BaPd2Zn2 in I4/mmm, (112) surface, sites: 1 / RPA, on RPBE's structures / E_ads(H) from the RPA -0.36 eV
orthorhombic Hf3CN2 in Immm / DFT-r2SCAN / bulk modulus 269 GPa
monoclinic nickel metavanadate in C2/c / r2SCAN+U / calculated band-gap energy 2.9 eV
orthorhombic YAsS in Cmce / r2SCAN+rVV10 / crystal density 5.26 g/cm³ / ΔE vs. competing phases 9 meV atom⁻¹ / cohesive energy Ec 5.32 eV atom⁻¹ / electronic DOS g(EF) 0.00 per eV per atom
Cs2Sc11In6 in R-3m / r2SCAN+rVV10 / E_f -0.4 eV atom⁻¹
tetragonal CaNi9O10 in P4/mmm / r2SCAN+U+rVV10 / V/N 10 Å³/atom
HgBeSe2 in I-42d / r2SCAN+rVV10 / bulk modulus 66 GPa
monoclinic Ca5Y4Os3O18 in Pc / DFT-r2SCAN / net magnetization 0.0 μB/atom
monoclinic LiMgHf2B6 in P21/m / DFT-r2SCAN / crystal density 6.82 g/cm³ / ΔE vs. competing phases 19 meV atom⁻¹ / cohesive energy Ec 6.02 eV atom⁻¹ / electronic DOS g(EF) 0.12 per eV per atom
(110)-oriented tetragonal Li7TlAg32F40 surface in P4 / DFT-r2SCAN / specific surface energy 0.5 J/m^2
hexagonal Hf2Sn in P63/mmc / DFT-r2SCAN / E_f -0.3 eV atom⁻¹
Nb3SeS4 in R3m / DFT-r2SCAN / V/N 20 Å³/atom
orthorhombic zinc silicon nitride in Pna21 / DD-r2SCANH with spin-orbit coupling / DD-r2SCANH minimum direct gap minus fundamental gap 0.31 eV
Cs9K3Mn2W4O24 in P-3m1, neutral O vacancy, O-rich / r2SCAN+U / formation enthalpy 1.6 eV
monoclinic K2InCr2HfSe8 in C2 / DFT-r2SCAN / shear modulus 14 GPa / modulus of elasticity 37 GPa
orthorhombic Ti3Sn7O20 in Cmmm / DFT-r2SCAN / crystal density 6.18 g/cm³ / ΔE vs. competing phases 30 meV atom⁻¹ / cohesive energy Ec 5.37 eV atom⁻¹
tetragonal Na3Cu26 in P4/mmm / DFT-r2SCAN / E_f 0.0 eV atom⁻¹
Pd8Au7In3 in Cmmm / DFT-HSE06 / calculated band-gap energy 0.0 eV
rhombohedral Bi2SF4 in R-3m / DFT-HSE06 / calculated band-gap energy 3.3 eV
triclinic Hf4Zr3SbO16 in P1 / DFT-r2SCAN / crystal density 8.13 g/cm³ / ΔE vs. competing phases 63 meV atom⁻¹ / cohesive energy Ec 7.20 eV atom⁻¹ / electronic DOS g(EF) 0.00 per eV per atom
tetragonal KSc4ZrOsIr3Au2 in P4mm / DFT-PBEsol / average surface energy of the equilibrium crystal shape 0.62 J/m^2 / percentage area of the main crystallographic form in the equilibrium habit 72 % / ECS flatness 5.05 / elongation of the Wulff shape 1 / equilibrium crystal shape (ECS) sphericity Ψ 0.61 / 5 nm particle formation energy -0.587 eV atom⁻¹
monoclinic CaAl2SiO6 in C2 / DFT-r2SCAN / E_f -3.3 eV atom⁻¹; vs experiment: CaAl2SiO6 (Ca-Al pyroxene, C2/c): formation enthalpy -3279 kJ/mol, or -3.3989 eV/atom (298 K)
rhombohedral Hf6Ta3Sn4C6 in R-3m / DFT-r2SCAN / net magnetization 0.0 μB/atom
hexagonal Re4OsC2 in P63/mmc / DFT-r2SCAN / calculated band-gap energy 0.0 eV
(11-21)-oriented trigonal Mg15Te4Se11 surface in P3m1 / DFT-r2SCAN / specific surface energy 0.5 J/m^2
orthorhombic CuTaO4 in Imma / r2SCAN+U+rVV10 / maximum magnetic moment on an individual atom 1.05 Bohr magnetons / saturation magnetisation μ_0M_s 0.38 T / magnetic energy difference ΔE = E_other − EFM (lowest-energy other order) 7 meV per magnetic atom
cubic Bi3O4F in I23 / DFT-HSE06 / calculated minimum vertical gap between the valence and conduction bands 4.15 eV
Ru3GaAs2 in Pnma / r2SCAN+rVV10 / shear modulus 92 GPa / modulus of elasticity 240 GPa
Ga2Al2O5 in C2/c / DFT-HSE06 / E_f -2.4 eV atom⁻¹
(100)-oriented tetragonal Nb5Se2S2 surface in P42/n / DFT-r2SCAN / work function 3.9 eV
Ca3Y2SiS4 in C2/m / DFT-r2SCAN / E_f -2.0 eV atom⁻¹
VSb2I2 in R-3m / r2SCAN+rVV10 / calculated band-gap energy 0.0 eV